Compound, System, Method, Remark, Electronic energy of the singlet relative to the triplet [eV]
gaseous BH(AsH3), name: (arsine)hydridoboron, PBE0-D3(BJ)//ωB97X-D3(BJ), "a ground state's spin is unsure; a species has a lower, rearranged form; the neutral has a lower form", 0.25